Computed values

formula; symmetry; method; ρλ product along the least favorable axis [×10⁻¹⁶ Ω m²]
Ir₃MgSc₄; R3̄m; r2SCAN; 22.0
Ca3Au4; R-3; r2SCAN; 24.4